{"compound": "germanium(IV) selenide", "space_group": "Fdd2, orthorhombic", "method": "DFT (r2SCAN)", "static dielectric constant κ": 9.2}
{"compound": "CaBeF4", "space_group": "I41/a", "system": "+1.8% shear strain between [110] and [001]", "method": "hybrid DFT (HSE06)", "theoretical bandgap [eV]": 10.34}
{"compound": "Al2CuRh", "space_group": "P4/mmm, tetragonal", "method": "DFT (PBEsol)", "N(E) within ~0.2 eV of EF [states/eV per atom]": 0.357, "average electron speed at the Fermi level [10⁵ m/s]": 7.097, "Voigt–Reuss–Hill shear modulus [GPa]": 61.91, "Young's modulus E in the Hill approximation [GPa]": 165.8, "free-carrier plasma energy averaged over all directions [eV]": 6.436, "ħω_p,ab [eV]": 6.941}
{"compound": "ordered Rb0.5Na0.5SbS2", "space_group": "C2, monoclinic", "method": "DFT (r2SCAN)", "mass per unit volume [g/cm³]": 3.404, "average distance from each atom to its closest neighbor [Å]": 2.620, "lattice constant a [Å]": 8.864, "b lattice parameter [Å]": 9.099, "c lattice constant [Å]": 6.910, "angle between the a and c axes of the conventional cell [degrees]": 122.8}
{"compound": "ordered AuGaS0.5Se1.5", "space_group": "C2, monoclinic", "method": "DFT (r2SCAN)", "cell volume per atom [Å³ per atom]": 24.0}
{"compound": "niobium diphosphide", "space_group": "C2/m, monoclinic", "system": "+3.6% [010] uniaxial strain", "method": "optB88-vdW", "cell volume per atom [Å³ per atom]": 16.8}
{"compound": "La3Rb3S3Te2Se", "space_group": "Cm, monoclinic", "method": "BEEF-vdW", "directionally averaged hole effective mass (harmonic mean) [mₑ]": 0.833}
{"compound": "AlGaNP", "space_group": "P3m1, trigonal", "system": "at a pressure of 1.5 GPa", "method": "DFT-LDA", "theoretical bandgap [eV]": 0.00}